## La2Cu7Zn3 in #10
r²SCAN results
field gradient Vzz (La): 7.58 ×10²¹ V/m²
field gradient's asymmetry (La): 0.15
quadrupole coupling size (La): 37.8 MHz
highest NQR line (La): 8.08 MHz

## Bi(TeO3)F in #29
r²SCAN results
field gradient Vzz (F): 4.96 ×10²¹ V/m²
field gradient's asymmetry (F): 0.40

## PbBe2(PO4)2 in #14
r²SCAN results
field gradient Vzz (Pb): 9.27 ×10²¹ V/m²
field gradient's asymmetry (Pb): 0.80

## Sr2Pd3Sb in #166
r²SCAN results
field gradient Vzz (Sr): 0.63 ×10²¹ V/m²
field gradient's asymmetry (Sr): 0.00
quadrupole coupling size (Sr): 4.63 MHz
highest NQR line (Sr): 0.772 MHz
field gradient Vzz (Pd): -6.86 ×10²¹ V/m²
field gradient's asymmetry (Pd): 0.37

## Ca5Zn2Sb in #140
r²SCAN results
field gradient Vzz (Zn): 1.36 ×10²¹ V/m²
field gradient's asymmetry (Zn): 0.83
quadrupole coupling size (Zn): 4.02 MHz
highest NQR line (Zn): 1.09 MHz
field gradient Vzz (Sb): 3.92 ×10²¹ V/m²
field gradient's asymmetry (Sb): 0.00

## MgZrCu in #189
r²SCAN results
field gradient Vzz (Mg): 0.39 ×10²¹ V/m²
field gradient's asymmetry (Mg): 0.37
quadrupole coupling size (Mg): 1.86 MHz
highest NQR line (Mg): 0.543 MHz
field gradient Vzz (Zr): 5.07 ×10²¹ V/m²
field gradient's asymmetry (Zr): 0.08

## Sc8SiAs3Te4 in #166
r²SCAN results
field gradient Vzz (Si): 0.32 ×10²¹ V/m²
field gradient's asymmetry (Si): 0.00
field gradient Vzz (As): 0.19 ×10²¹ V/m²
field gradient's asymmetry (As): 0.51
quadrupole coupling size (As): 1.45 MHz
highest NQR line (As): 0.759 MHz

## KPuBr6 in R-3
r²SCAN+U results
field gradient Vzz (K): 0.153 ×10²¹ V/m²
field gradient's asymmetry (K): 0.02
quadrupole coupling size (K): 0.224 MHz
highest NQR line (K): 0.112 MHz
field gradient Vzz (Br): 20.5 ×10²¹ V/m²
field gradient's asymmetry (Br): 0.08

## Ag2Au8Ge in #123
r²SCAN results
field gradient Vzz (Ag): 0.57 ×10²¹ V/m²
field gradient's asymmetry (Ag): 0.00
field gradient Vzz (Ge): 1.53 ×10²¹ V/m²
field gradient's asymmetry (Ge): 0.00
quadrupole coupling size (Ge): 7.25 MHz
highest NQR line (Ge): 1.21 MHz

## Sr2Cu3O5 in #65
r²SCAN results
field gradient Vzz (Sr): -5.25 ×10²¹ V/m²
field gradient's asymmetry (Sr): 0.02
quadrupole coupling size (Sr): 38.7 MHz
highest NQR line (Sr): 6.46 MHz

## Au7Zn2Al2 in Imm2
r²SCAN results
field gradient Vzz (Al): 1.30 ×10²¹ V/m²
field gradient's asymmetry (Al): 0.34
quadrupole coupling size (Al): 4.61 MHz
highest NQR line (Al): 1.35 MHz

## RbCrP2Se5S2 in #5
r²SCAN+rVV10 results
field gradient Vzz (Rb): 3.06 ×10²¹ V/m²
field gradient's asymmetry (Rb): 0.82
quadrupole coupling size (Rb): 9.89 MHz
highest NQR line (Rb): 5.48 MHz
field gradient Vzz (Cr): -0.34 ×10²¹ V/m²
field gradient's asymmetry (Cr): 0.18

## La2YRh4Ge3 in #115
r²SCAN results
field gradient Vzz (La): 7.02 ×10²¹ V/m²
field gradient's asymmetry (La): 0.63
quadrupole coupling size (La): 35.0 MHz
highest NQR line (La): 7.18 MHz
field gradient Vzz (Y): 8.89 ×10²¹ V/m²
field gradient's asymmetry (Y): 0.00

## Na2VCl5 in #12
r²SCAN+U+rVV10 results
field gradient Vzz (Na): -0.52 ×10²¹ V/m²
field gradient's asymmetry (Na): 0.76
quadrupole coupling size (Na): 1.32 MHz
highest NQR line (Na): 0.718 MHz
field gradient Vzz (V): -3.27 ×10²¹ V/m²
field gradient's asymmetry (V): 0.41

## La2Rh5Zn2Sn in P4/mbm
r²SCAN results
field gradient Vzz (La): 12.2 ×10²¹ V/m²
field gradient's asymmetry (La): 0.32
quadrupole coupling size (La): 61.0 MHz
highest NQR line (La): 12.9 MHz
field gradient Vzz (Zn): -6.15 ×10²¹ V/m²
field gradient's asymmetry (Zn): 0.40

## ZrSnS3 in Pnma
r²SCAN+rVV10 results
field gradient Vzz (Zr): -1.05 ×10²¹ V/m²
field gradient's asymmetry (Zr): 0.09
quadrupole coupling size (Zr): 4.45 MHz
highest NQR line (Zr): 1.33 MHz
field gradient Vzz (Sn): -11.8 ×10²¹ V/m²
field gradient's asymmetry (Sn): 0.70

## Ba8RhCuAu2 in #10
r²SCAN results
field gradient Vzz (Rh): -1.15 ×10²¹ V/m²
field gradient's asymmetry (Rh): 0.66
field gradient Vzz (Cu): -1.49 ×10²¹ V/m²
field gradient's asymmetry (Cu): 0.97
quadrupole coupling size (Cu): 7.93 MHz
highest NQR line (Cu): 4.54 MHz

## BaRhIn5 in P4/mmm
r²SCAN results
field gradient Vzz (Ba): 2.01 ×10²¹ V/m²
field gradient's asymmetry (Ba): 0.00
quadrupole coupling size (Ba): 11.5 MHz
highest NQR line (Ba): 5.75 MHz
field gradient Vzz (Rh): -2.13 ×10²¹ V/m²
field gradient's asymmetry (Rh): 0.00

## FrLa2CuS4 in #63
r²SCAN+rVV10 results
field gradient Vzz (Fr): -13.2 ×10²¹ V/m²
field gradient's asymmetry (Fr): 0.83
field gradient Vzz (La): 1.73 ×10²¹ V/m²
field gradient's asymmetry (La): 0.10
quadrupole coupling size (La): 8.63 MHz
highest NQR line (La): 1.85 MHz

## HAs2PO6 in P21/c
r²SCAN+rVV10 results
field gradient Vzz (H): 3.25 ×10²¹ V/m²
field gradient's asymmetry (H): 0.10
quadrupole coupling size (H): 0.224 MHz
highest NQR line (H): 0.174 MHz
field gradient Vzz (P): -2.59 ×10²¹ V/m²
field gradient's asymmetry (P): 0.52

## V4Ga2N in #141
r²SCAN results
field gradient Vzz (Ga): -6.15 ×10²¹ V/m²
field gradient's asymmetry (Ga): 0.16
quadrupole coupling size (Ga): 25.4 MHz
highest NQR line (Ga): 12.8 MHz
field gradient Vzz (N): -0.42 ×10²¹ V/m²
field gradient's asymmetry (N): 0.50

## TlCl4 in #12
r²SCAN+rVV10 results
field gradient Vzz (Tl): 1.64 ×10²¹ V/m²
field gradient's asymmetry (Tl): 0.50

## CoNi2 in C2/c
r²SCAN results
field gradient Vzz (Co): 2.77 ×10²¹ V/m²
field gradient's asymmetry (Co): 0.01
quadrupole coupling size (Co): 28.1 MHz
highest NQR line (Co): 6.03 MHz

## SrIrZn3 in #12
r²SCAN results
field gradient Vzz (Sr): -5.74 ×10²¹ V/m²
field gradient's asymmetry (Sr): 0.34
quadrupole coupling size (Sr): 42.4 MHz
highest NQR line (Sr): 6.99 MHz